DFT results

Formula & Symmetry & Method & per-atom electron population of the occupied C(2p) states & DOS-weighted average of E − E$_{VBM}$ over occupied C 2p states [eV] & per-atom electron population of the occupied H(1s) states & DOS-weighted average of E − E$_{VBM}$ over occupied H 1s states [eV] & per-atom electron population of the occupied O(2p) states & DOS-weighted average of E − E$_{VBM}$ over occupied O 2p states [eV] \\
\hline
triclinic C$_{26}$H$_{22}$N$_2$O$_{10}$S$_2$ & P$\bar{1}$, No. 2 & r2SCAN+rVV10 & 2.8 & -4.53 & 0.6 & -5.80 & 4.8 & -2.97 \\